First-principles data

added Na atom in a-Al2O3, charge +1, Fermi level at the gap centre, ⟨lowest-energy site⟩ averaged over the simulation cells by HSE06 on r2SCAN geometries (remark: not checked against measurements; a learned potential made the glass) -> dissolution energy with respect to a free Na atom -2.72 eV
C2H4* + O* -> CH2CH* + OH* on Mo (111) by harmonic transition-state theory on RPBE//rev-vdW-DF2 -> 200 °C forward rate constant per site at unit coverages, log10(k/s⁻¹) 3.0, 300 °C forward rate constant per site at unit coverages, log10(k/s⁻¹) 4.7, 400 °C forward rate constant per site at unit coverages, log10(k/s⁻¹) 5.9, base-10 logarithm of the per-site reverse rate constant in s⁻¹ at 300 °C and unit coverages 7.3
bare Ru(0001), tetrakis(dimethylamido)hafnium adsorbed on a full inhibitor layer of trimethoxy(propyl)silane (bound by Si(nPr)(OMe)3 → SiC6H15O3* + ½ H2; 1.9 per nm²), 1.57 nm² cell by transition-state theory on rev-vdW-DF2//r2SCAN+rVV10 (remark: not checked against measurements; with estimated vibrations) -> log10 of the rate constant for non-dissociative desorption in s⁻¹ at 150 °C 12.8
surface reaction CH3C(N)NC(CH2)O_ads → CH3C(N)NCCH2_ads + O_ads on single-crystal Cu(111) by rev-vdW-DF2 (remark: not checked against measurements) -> surface reaction energy ΔE, each adsorbate in its own cell 1.02 eV
neutral Cl atom interacting with a neutral Sr atom in vacuum, zero of energy at infinitely separated atoms, lowest electronic state obtained by scalar-relativistic ωB97M-V (remark: not checked against measurements) -> interaction energy at a separation of 1.8 Å 3.414 eV, interaction energy at a separation of 2 Å -1.060 eV, interaction energy at a separation of 2.2 Å -3.185 eV
neutral Al atom interacting with a neutral In atom in vacuum, lowest-lying state found, classical elastic scattering, repulsive part of the interaction, vs. relative kinetic energy by scalar-relativistic PBE0 (remark: not checked against measurements) -> momentum-transfer cross section at 100 eV 3.79 Å², momentum-transfer cross section at 300 eV 2.31 Å², momentum-transfer cross section at 1000 eV 1.15 Å², momentum-transfer cross section at 3000 eV 0.549 Å²
β-silicon nitride, gold on the silicon site, spin-polarized, total moment 2 μB at charge state +1 and 1 μB at charge state 0 by DD-r2SCAN (remark: the spin is unsure; such values missed their lab check) -> vertical transition energy for radiative electron capture, initial charge state +1 5.44 eV, vertical photoionisation energy for electron release from charge state 0 6.68 eV, vertical emission energy for recombination of a valence band hole with the defect in charge state 0 0.28 eV, vertical optical ionization energy, hole to the valence band, initial charge state +1 1.51 eV
2H-MoS2 (P63/mmc) substitutionally doped with phosphorus to 7.7×10²⁰ cm⁻³ (2.08% of the sulfur sites), layered bulk, periodic dopants (q = 0), undoped r2SCAN+rVV10 cell, w/o SOC by TASK on r2SCAN+rVV10 geometries (remark: not checked against measurements) -> valence band maximum relative to the Fermi level in the undoped crystal with the same hole density and a uniform neutralising background 0.399 eV
elementary step MoO2(NH2)Br2* → MoO2(NH)Br2* + H* on β-Mo2N(001) (Mo/N termination) by harmonic transition-state theory on optB88-vdW//rev-vdW-DF2 (remark: the same calculation in rev-vdW-DF2 missed its lab check on barriers) -> log10 kf(200 °C) in s⁻¹ -2.2, log10 kf(300 °C) in s⁻¹ 0.6, log10 kf(400 °C) in s⁻¹ 2.5, base-10 logarithm of the per-site reverse rate constant in s⁻¹ at 300 °C and unit coverages 2.6
free-standing monolayer 1T-PtSe2 with one Pt vacancy, 47-atom supercell of the sheet by r2SCAN+rVV10 -> highest filled level relative to the vacuum (upper face) -5.44 eV, lowest empty level relative to the vacuum (upper face) -4.60 eV
monoclinic hafnium dioxide, silicon–nitrogen defect pair (Si_{Hf}–N_{O}), net charge 0, electron spin 1/2, host O site with 4 bonds to Hf averaging 2.20 Å, symmetry close to C1 by hybrid DFT (HSE06) (remark: this charge is never the stable one) -> combined contribution of all hafnium atoms to the net spin magnetisation 0.01 electrons, combined contribution of all nitrogen atoms to the net spin magnetisation 0.77 electrons, combined contribution of all oxygen atoms to the net spin magnetisation 0.22 electrons, combined contribution of all silicon atoms to the net spin magnetisation 0.00 electrons
InGaZnO4 (amorphous, quench rate = 3 K/ps), O atom (neighbours Ga at 1.83 Å (which has 3 O), Zn at 1.92 Å (4 O), In at 2.08 Å (5 O); 2.78 Å from the defect) at an O vacancy (charge +1; the missing O was bonded to 2 Ga and 1 Zn; nearest metals Ga at 1.6 Å, Zn at 1.7 Å, Ga at 2.1 Å, Zn at 3.6 Å and Zn at 3.6 Å) by LAK on r2SCAN geometries (remark: not checked against measurements; a learned potential made the glass; this form is never the stable one in HSE06) -> isotropic ¹⁷O hyperfine constant a_iso -34.9 MHz, smallest-magnitude ¹⁷O A-tensor principal component -25.3 MHz, ¹⁷O hyperfine principal value (intermediate in magnitude) -25.7 MHz, principal value of A(¹⁷O) with the largest magnitude -53.6 MHz
gaseous ReOCl, name: chlorooxorhenium by ωB97M-V without VV10//ωB97X-D3(BJ) (remark: not checked against measurements) -> electronic contribution to the mean static polarizability 9.12 Å^3
coincidence interface of Al3Sc(111) with Ru(0001), domain matching at 3:13 surface unit cells, 16.1° twist, Ru carrying strains of 2.7% and 2.7% by DFT-PBEsol (remark: not checked against measurements; an idealized interface) -> cleavage energy within the Al3Sc, with the interfacial Al3Sc layer remaining attached 2.67 J/m^2
a-SiO2 slab with 4.1 surface OH per nm², reaction O-H* + Si2Cl6 → O-Si(SiCl3)Cl2* + HCl at a full inhibitor layer of (dimethylamino)trimethylsilane (bound by SiMe3(NMe2) + H* → SiC3H9* + C2H7N; 2.8 per nm²), less one molecule per cell,, supercell area 1.45 nm², p_gas = 10 Pa by transition-state theory on ωB97M-V//r2SCAN+rVV10 (remark: not checked against measurements; one patch of a glass that a learned potential made; the slab has a lower form; with estimated vibrations) -> log10 of the site-normalized net reaction rate in s⁻¹ at 250 °C, with competing channels neglected -7.9, log10 of the site-normalized net reaction rate in s⁻¹ at 400 °C, with competing channels neglected -6.5, log10 of the site-normalized net reaction rate in s⁻¹ at 550 °C, with competing channels neglected -5.5
bare AlN(10-10), band of the symmetric C-H stretch of CH3 bonded to N (2 modes per cell) at the reacting site after the step SiMe3(NMe2) → SiMe3* + NMe2*, simulation cell of 0.9 nm² by r2SCAN+rVV10 (remark: the product may have lower forms) -> harmonic wavenumber of the lowest mode in the band 2889 cm-1, harmonic wave number of the uppermost mode in the band 2915 cm-1, harmonic wavenumber for polarization perpendicular to the surface 2912 cm-1, infrared absorption wavenumber (harmonic approx., in-plane field) 2893 cm-1
conversion of CH3C(O)OOH and Ge(OH)3(SiH3) to CH3COOH and Ge(OH)3(OSiH3) in an aqueous medium, 1 M in pure H2O, no dissociation, no explicit solvent waters by ωB97M-V/SMD//B3LYP-D4 (remark: checked against only a few measurements) -> Gibbs free energy change for the reaction at 25 °C -448.2 kJ mol⁻¹, electronic energy of reaction -452.7 kJ mol⁻¹
Sc adatom on a free-standing 1H-MoSe2 monolayer containing a single top-layer Se vacancy, adsorbed state reached from the upper face, periodic substrate layer of 80 atoms by HSE06+rVV10 on r2SCAN+rVV10 geometries -> highest occupied molecular orbital (HOMO) energy with respect to the vacuum on the atom's side of the sheet -5.20 eV, lowest unoccupied eigenvalue aligned to the electrostatic vacuum potential on the atom's side -4.10 eV
amorphous mixed oxide of indium, gallium and zinc in the atomic proportions 1:3:6, O atom (bonded to 1 In and 2 Zn; 2.55 Å from the defect) at an O vacancy holding one H (charge -1; as H on metal; the missing O was bonded to 1 In, 2 Ga and 1 Zn; nearest metals Ga at 1.7 Å, Ga at 1.7 Å, Zn at 1.9 Å, In at 2.6 Å and Ga at 3.2 Å) by HSE06 on r2SCAN geometries (remark: such values missed their lab check; a learned potential made the glass; metals trap two of the electrons, and in HSE06 such forms are almost never as stable as charge +1) -> nuclear quadrupole coupling constant C_Q of ¹⁷O -3.52 MHz
amorphous mixed oxide of indium, gallium and zinc in the atomic proportions 1:4:1, O atom (bonded to 2 In and 1 Ga; 3.33 Å from the defect) at an O vacancy (charge +2; the missing O was bonded to 1 In and 2 Ga; nearest metals Ga at 2.6 Å, In at 2.7 Å, Ga at 3.1 Å, Ga at 3.3 Å and Zn at 3.4 Å) by DFT (r2SCAN) (remark: not checked against measurements; a learned potential made the glass; includes a lasting rearrangement of the glass; without the cell's charged background, about 0.2 eV higher per unit of positive charge; with the core hole its sign may differ) -> ΔEB(O 1s, initial state) with respect to the pristine-film O average 0.27 eV, defect-induced initial-state shift in the O 1s binding energy of the same atom 0.19 eV
cubic Pt (platinum) in Fm-3m, densely packed step exposing a triangular microfacet (step B) on the (111) facet, obtained from the unreconstructed stepped (775) surface with single-layer steps and 15.2 Å terraces by RPBE on rescaled PBEsol geometries (remark: such dipoles came out smaller than the few measured ones) -> step-edge dipole p_step per unit cell along the step (positive if the work function drops) 0.175 D
Si(111), with one H on each top Si atom, band of the rock of CH3 bonded to N (mixed with the rock of CH3 bonded to C; the higher in wavenumber of 2 such; 3 modes per cell) at the reacting site after the step Si-H* + Hf(NEtMe)4 → Si-Hf(NEtMe)3* + HNEtMe, 1.2 nm² cell by r2SCAN+rVV10 (remark: the product may have lower forms) -> relative contribution of the named vibration to the band 35 %
gas-phase dissociation Ti(OMe)3(SMe) → Ti(OMe)2(SMe) + OCH3 by PBE0-D3(BJ)//ωB97X-D3(BJ) (remark: not checked against measurements) -> D_0 3.91 eV
an isolated pair of neutral V and La atoms, lowest electronic state found, relative to the separate atoms by scalar-relativistic r2SCAN (remark: not checked against measurements) -> interaction energy at a separation of 0.7 Å 623.7 eV, interaction energy at a separation of 0.8 Å 387.9 eV, interaction energy at a separation of 0.9 Å 242.3 eV
aqueous Ge–H oxidation of Ge, modeled by the cluster Ge(GeH3)F2-H, with HO2⁻ as the oxidizing agent, 3 additional explicit water molecules, 1 M etchant, stepwise oxidation by ωB97M-V/SMD//B3LYP-D4 (remark: this method missed its lab check) -> free energy of the pre-reaction complex with respect to the isolated reactants at 25 °C 18.6 kJ mol⁻¹, free energy ΔG of the reaction intermediate referenced to infinitely separated reactants (adduct, 25 °C) -29.3 kJ mol⁻¹, product-complex free energy at 25 °C, referenced to the free reactants -429.0 kJ mol⁻¹
the gas-phase reaction BHCl2 → BCl + HCl by transition-state theory on r2SCAN-D4//PBE0-D3(BJ) with Lindemann falloff (remark: the same calculation in ωB97M-V missed its lab check on main-group rates; the saddle lies below the separated products) -> log10 of the pressure-dependent rate constant in s⁻¹ at 300 °C and 100 Pa of N2 -21.1
zinc-blende AlAs in F-43m, P on Al's site, charge +2, no free-carrier scattering, 1e20 defects/cm³ by r2SCAN + T-matrix and Boltzmann transport (remark: this method missed its lab check on dopants that give free carriers) -> LTC at room temperature with the defect modelled solely by its mass difference ΔM 99.6 W/m-K
4H-SiC in P63mc, interstitial Na by hybrid DFT (HSE06) -> distance between Na and its nearest neighbor C in the +1 charge state 2.09 angstrom
loss of one H atom from adsorbed CH3CHCH to the Co/Si-terminated CoSi2(110) surface, leaving CH2CHCH* and H* by optB88-vdW//rev-vdW-DF2 (remark: not checked against measurements) -> surface reaction energy ΔE, each adsorbate in its own cell 0.11 eV
the gas-phase dissociative electron attachment e⁻ + ReO → Re + O⁻ by ωB97M-V//ωB97X-D3(BJ) (remark: not checked against measurements; a ground state's spin is unsure; lacks the spin-orbit correction) -> thermochemical reaction threshold ΔE(0 K) 3.30 eV
monoclinic AlAu in P21/m, aluminum monovacancy, Al site at Wyckoff position 2e, nearest neighbor is Au at 2.61 Å, cell angle β = 92° by DFT (r2SCAN) -> ΔV_rel, 240-site supercell -6.0 Å^3, distance from the vacancy to the nearest Au atom 2.57 angstrom
hydroxylated α-Al2O3(0001), with 15.3 bridging OH per nm², Br atom (bonded to 3 F, and to O of the surface) of intact adsorbed BrF3, coverage 0.73 per nm² by HSE06 ΔSCF on r2SCAN+rVV10 geometries (remark: its lab check passed, but had no case like this; less sure, as electrons probably drifted into a level that the hole pulls down) -> BE(Br 3d5/2) relative to E_vac of the surface prior to adsorption (single-line experimental calibration) 78.62 eV